## dissociation of adsorbed CH3O into adsorbed HCHO and H on Co(0001)
rev-vdW-DF2 results
remark: this method missed its lab check
forward activation barrier from the adsorbed reactant: 0.90 eV

## gaseous SiEt(OMe), name: ethyl(methoxo)silicon
r2SCAN-D4//ωB97X-D3(BJ) results
remark: not checked against measurements
ionisation energy (vertical): 7.90 eV
ionization energy (adiabatic): 7.48 eV
EA_adiab: 0.39 eV
anion VDE: 0.55 eV

## Ce-doped monoclinic ZrO2 (P21/c) with 6.25% of cation sites substituted, clamped to the polar phase's (001) plane at +3% biaxial strain, in its own lowest orientation, one quasi-random Zr30Ce2O64 cell
r²SCAN results
remark: not checked against measurements
shortest cell edge in the pseudocubic setting: 5.152 Å
intermediate edge length of the pseudocubic cell: 5.251 Å
pseudocubic long-axis length: 5.464 Å

## amorphous InGaZnO4 surface with an OH density of 6.9 nm⁻², reaction O-H* + Hf(NMe2)4 → O-Hf(NMe2)3* + HNMe2 (Hf(NMe2)4 = tetrakis(dimethylamido)hafnium), 1.16 nm² cell, gas at 10 Pa
transition-state theory on rev-vdW-DF2//r2SCAN+rVV10 results
remark: this method missed its lab check on sticking probabilities; a lower path may exist; a lower, reacted state exists; one patch of a glass that a learned potential made; the slab has a lower form
Arrhenius activation energy for reaction from the adsorbed state (250 °C): 0.70 eV
log10 of the rate constant from the adsorbed state in s⁻¹ at 250 °C: 6.7
log10 of the back-reaction rate constant in s⁻¹ at 250 °C: 5.8
log10 of the reaction probability per impingement at T = 250 °C: 0.0

## anatase TiO2 supercell of 8 formula units with 1 In substituting for Ti and 1 F for O, lowest arrangement found, stress-free, space group Cmm2
HSE06 on r2SCAN+rVV10 geometries results
remark: not checked against measurements
calculated bandgap energy: 3.65 eV

## P4mm BaTiO3(001) slab between two NiO2-terminated LaNiO3(001) electrodes held at the same potential, 17 cation planes thick, ending in BaO, cubic perovskite LaNiO3 strained to fit the film, abrupt single-domain model, at the interface that the polarization points away from
r2SCAN+rVV10 results
remark: not checked against measurements
surface density of contacts between the film's O and the electrode's Ni: 6.4 per nm²
shortest O(film)–Ni(electrode) distance: 1.83 Å
mean contact distance between the film's oxygen and the electrode's nickel atoms: 1.83 Å
surface density of contacts between the film's Ba and the electrode's O: 25.4 per nm²
shortest Ba(film)–O(electrode) distance: 2.88 Å
mean contact distance between the film's barium and the electrode's oxygen atoms: 2.88 Å

## amorphous gallium zinc oxide with an atomic Ga:Zn ratio of 5:1, Ga atom (bonded to 4 O at 1.81 to 1.85 Å), defect-free, quenched sample 1
HSE06 on r2SCAN geometries results
remark: such values missed their lab check; a learned potential made the glass
C_Q (e²qQ/h) of ⁷¹Ga: -10.0 MHz

## amorphous indium zinc oxide with an atomic In:Zn ratio of 1:2, In atom (with a share of the trapped electrons; neighbours O at 2.07, 2.11, 2.26 and 2.33 Å; nearest metal In at 3.05 Å; 2.78 Å from the defect) at interstitial H (charge -1; as a hydroxyl; nearest metals Zn at 2.4 Å, Zn at 2.5 Å, In at 2.6 Å, In at 2.6 Å and In at 2.8 Å)
HSE06 ΔSCF on r2SCAN geometries results
remark: not checked against measurements; a learned potential made the glass; it may ionize in a larger cell; metals trap two of the electrons, and in HSE06 such forms are almost never as stable as charge +1; includes a lasting rearrangement of the glass; without the cell's charged background, about 0.2 eV higher per unit of positive charge
core-electron binding energy shift ΔCEBE of In 3d from the In mean in the defect-free film: -0.63 eV